compound & space group & case & method & remark & E − E(P21/m ordering) [meV/atom] \\
\hline
Pt2SSe3 & P2/m & - & r2SCAN+rVV10 & doubtful: it includes the strain energy of another functional's geometry & 1.464 \\
Sn2S3Se & No. 8 & - & PET-OMAD-S+D3(BJ) (machine-learned potential) & - & 1.027 \\
BiSbTe3 & No. 160 & R3m order with 33% unlike pairs & PBE+D3(BJ) & - & 1.694 \\
HfTi3Si4 & No. 6 & Pm order with 30% unlike pairs & GGA-PBEsol & doubtful: it includes the strain energy of another functional's geometry & -4.244 \\
EuZnAlP2 & No. 8 & - & SevenNet-l3i5 (machine-learned potential) & doubtful: it relaxed to a cell whose proportions differ from the given one's by over 8% & 6.639 \\
ZrTa2C3 & No. 12 & - & PET-OMAD-S (machine-learned potential) & - & 0.602 \\
Ta3VC4 & No. 12 & R-3m order & RPBE & doubtful: it includes the strain energy of another functional's geometry & -0.067 \\